Simulation summary

Within r2SCAN+rVV10, antipolar Pbca-Hf0.5Zr0.5O2 with 6.25% of the host cations replaced by silicon (clamped to the polar phase's (111) plane at +1% biaxial strain, in its own lowest orientation, one quasi-random Hf15Zr15Si2O64 cell) is found to have a mean Bader charge of Si of 3.27 e, a mean Bader charge of Hf of 2.73 e, a mean Bader charge of Zr of 2.69 e and a mean Bader charge of O of -1.37 e.
Within DFT-r2SCAN, a random diamond-cubic Si0.917Ge0.083 alloy is found to have a mean Bader charge of Si of 0.03 e and a mean Bader charge of Ge of -0.36 e.
silicon-doped tetragonal-phase HfO2 (P42/nmc), doping level 18.8% of cation sites (stress-free, one quasi-random Hf26Si6O64 cell) was studied in r2SCAN+rVV10 (remark: the tetragonal cell is distorted, and is tetragonal only on average), where its mean Bader charge of Si equals 3.31 e, its mean Bader charge of Hf equals 2.73 e and its mean Bader charge of O equals -1.42 e.
polar orthorhombic (Pca21) HfO2 with Si on 6.25% of the cation sites ((001) film at -3% biaxial strain, one quasi-random Hf30Si2O64 cell) was studied in r2SCAN+rVV10, where its mean Bader charge of Si equals 3.29 e, its mean Bader charge of Hf equals 2.72 e and its mean Bader charge of O equals -1.38 e.
antipolar Pbca-ZrO2 with 6.25% of the host cations replaced by silicon (clamped to the polar phase's (111) plane at -1% biaxial strain, in its own lowest orientation, one quasi-random Zr30Si2O64 cell) was studied in r2SCAN+rVV10, where its mean Bader charge of Si equals 3.27 e, its mean Bader charge of Zr equals 2.69 e and its mean Bader charge of O equals -1.36 e.
centrosymmetric orthorhombic (Pbcn) Hf0.5Zr0.5O2 with Si dopants on 12.5% of the metal sites (stress-free, one quasi-random Hf14Zr14Si4O64 cell) was studied in r2SCAN+rVV10, where its mean Bader charge of Si equals 3.32 e, its mean Bader charge of Hf equals 2.72 e, its mean Bader charge of Zr equals 2.69 e and its mean Bader charge of O equals -1.39 e.
Within r2SCAN+rVV10, monoclinic (P21/c) HfO2 with Si on 6.25% of the cation sites and uncompensated vacancies on 3.12% of the O sites (stress-free, one quasi-random Hf30Si2O62 cell) is found to have a mean Bader charge of Si of 1.96 e, a mean Bader charge of Hf of 2.71 e and a mean Bader charge of O of -1.37 e.
orthorhombic Pca2_1 HfO2 doped with Si on 3.12% of the cation sites, with uncompensated vacancies on 3.12% of the O sites (stress-free, one quasi-random Hf31SiO62 cell) was studied in r2SCAN+rVV10, where its mean Bader charge of Si equals 3.30 e, its mean Bader charge of Hf equals 2.65 e and its mean Bader charge of O equals -1.38 e.
Within r2SCAN+rVV10, Si:HfO2, monoclinic P21/c, with Si on 6.25% of cation sites and uncompensated V_O on 1.56% of O sites (stress-free, one quasi-random Hf30Si2O63 cell) is found to have a mean Bader charge of Si of 2.63 e, a mean Bader charge of Hf of 2.72 e and a mean Bader charge of O of -1.38 e.
Within r2SCAN+rVV10, antipolar Pbca Hf0.5Zr0.5O2 with a cation-site Si fraction of 3.12% and an uncompensated O-site vacancy fraction of 1.56% (stress-free, one quasi-random Zr16Hf15SiO63 cell) is found to have a mean Bader charge of Si of 3.25 e, a mean Bader charge of Hf of 2.70 e, a mean Bader charge of Zr of 2.65 e and a mean Bader charge of O of -1.37 e.
Within r2SCAN+rVV10, antipolar Pbca ZrO2 with a cation-site Si fraction of 6.25% and an uncompensated O-site vacancy fraction of 3.12% (stress-free, one quasi-random Zr30Si2O62 cell) is found to have a mean Bader charge of Si of 2.09 e, a mean Bader charge of Zr of 2.67 e and a mean Bader charge of O of -1.36 e.
Within r2SCAN+rVV10, monoclinic (P21/c) Hf0.5Zr0.5O2 with Si on 6.25% of the cation sites (stress-free, one quasi-random Hf15Zr15Si2O64 cell) is found to have a mean Bader charge of Si of 3.29 e, a mean Bader charge of Hf of 2.72 e, a mean Bader charge of Zr of 2.68 e and a mean Bader charge of O of -1.37 e.
Within r2SCAN+rVV10, centrosymmetric orthorhombic (Pbcn) HfO2 with Si dopants on 3.12% of the metal sites (stress-free, one quasi-random Hf31SiO64 cell) is found to have a mean Bader charge of Si of 3.30 e, a mean Bader charge of Hf of 2.74 e and a mean Bader charge of O of -1.38 e.
Within r2SCAN+rVV10, orthorhombic Pca2₁ ZrO2 with Si on 12.5% of cation sites, the dopants ordered in consecutive neighbouring cation planes perpendicular to the polar phase's a axis (stress-free, Zr28Si4O64 cell) is found to have a mean Bader charge of Si of 3.30 e, a mean Bader charge of Zr of 2.69 e and a mean Bader charge of O of -1.38 e.
ZrO2, tetragonal, S.G. P42/nmc, cation sites 6.25% Si and 6.25% Ti (stress-free, one quasi-random Zr28Si2Ti2O64 cell) was studied in r2SCAN+rVV10 (remark: the tetragonal cell is distorted, and is tetragonal only on average), where its mean Bader charge of Si equals 3.31 e, its mean Bader charge of Zr equals 2.70 e, its mean Bader charge of Ti equals 2.37 e and its mean Bader charge of O equals -1.36 e.
Within r2SCAN+rVV10, antipolar orthorhombic (Pbca) HfO2 with Si on 12.5% of the cation sites, with the dopants clustered on neighbouring sites (stress-free, Hf28Si4O64 cell) is found to have a mean Bader charge of Si of 3.30 e, a mean Bader charge of Hf of 2.73 e and a mean Bader charge of O of -1.40 e.